First-principles data

r2SCAN ΔSCF on r2SCAN+rVV10 geometries run on bare Mo(110), C atom (bonded to O and Ru, and to 2 Mo of the surface) of intact adsorbed RuCpEt(CO)2, coverage 0.89 per nm² (remark: its lab check passed, but had no case like this) finished: carbon 1s electron binding energy below the Fermi level after calibration against a single experimental peak = 284.69 eV
PBEsol ΔSCF on r2SCAN+rVV10 geometries run on a-SiO₂ (4.1 OH/nm²), C atom (in C2H5Ga; bonded to 2 H, C and Ga) of the adsorbed product of the step O-H* + O-GaEt2* → (O)2GaEt* + C2H6 (earlier: GaEt3 binds at O-H and loses Et as C2H6), at a coverage of 0.69/nm² (remark: its lab check passed, but had no case like this; one small patch, and a learned potential made the glass; the surface is metastable, as it has a lower form; the product may have lower forms) finished: C 1s XPS peak position on a binding-energy scale zeroed at the adsorbate-free surface's vacuum level and calibrated with one measured line = 290.59 eV
PBEsol ΔSCF on r2SCAN+rVV10 geometries run on clean (0001) face of Al₂O₃ in the alpha phase, C atom (in CH3Al; bonded to 3 H and Al) of reacted AlMe3 (split into CH3Al (on O) and 2 × CH3 (on Al)), at a coverage of 0.73/nm² (remark: its lab check passed, but had no case like this; other products may be lower) finished: C 1s XPS peak position on a binding-energy scale zeroed at the adsorbate-free surface's vacuum level and calibrated with one measured line = 288.28 eV
r2SCAN ΔSCF on r2SCAN+rVV10 geometries run on pristine Ru(0001), C atom (bonded to H, 2 C and Hf, and to Ru of the surface; one of 5 alike) of intact adsorbed HfCp2Me2, at a coverage of 0.99/nm² (remark: its lab check passed, but had no case like this; at best metastable, as a reacted form is lower) finished: carbon 1s electron binding energy below the Fermi level after calibration against a single experimental peak = 284.75 eV